Simulation summary

Q: What does DFT-LDA give for a (100) slab of Ga4P3Sb (I-42m) (14.0 Å slab) (remark: doubtful: it includes the strain energy of another functional's geometry)?
A: The surface formation energy is 1.28 J/m2.

Task: estimate the MACE-MPA-0 (machine-learned potential) result for a (010) slab of La6P5S (C2/m) (6.3 Å slab).
Answer: surface formation energy 1.32 J/m2

Q: What does hybrid DFT (HSE06) give for the (110) surface of Y5RuIr4 (P4/mmm) (9.6 Å film) (remark: doubtful: it includes the strain energy of another functional's geometry)?
A: The surface formation energy is 1.59 J/m2.

Task: estimate the vdW-DF-C09 result for a (110) slab of MgPd5Ag4 (P4/mmm) (6.7 Å slab) (remark: doubtful: it includes the strain energy of another functional's geometry).
Answer: surface formation energy 1.64 J/m2